DFT results

| Formula | Space group | Functional | Result |
|---|---|---|---|
| CaOHI | P3m1 | r2SCAN+rVV10 | crystallographic density Dx 4.00 g/cm³; E_coh 4.19 eV/atom |
| Ti₂Pb₃O₇ | Imm2 | r²SCAN | crystallographic density Dx 7.86 g/cm³; energy relative to the most stable decomposition products 37 meV atom⁻¹; E_coh 5.43 eV/atom |
| In2Te2BrCl | Pm | optB86b-vdW | crystallographic density Dx 4.82 g/cm³ |
| SrNdInO4 | Cmc21 | r²SCAN | crystallographic density Dx 6.30 g/cm³ |